Simulation summary

- ScAl3O6 in P-3m1, at 8 GPa: rigid-ion Morse (force field) volume per atom 9.2 A^3/atom
- ZnCO3 in R-3c, #167, on the lattice of CdCO3: DFT (PBE) (remark: doubtful) mh* (harmonic average over directions) 2.350 m0
- MnSnTa2O8 in C2/m, #12, no spin: DFT (PBEsol) volume per atom 13.3 A^3/atom
- ordered AlIn0.5Ga0.5O3 in R3, #146: HSEsol calculated lowest direct band-gap energy E_dir 5.072 eV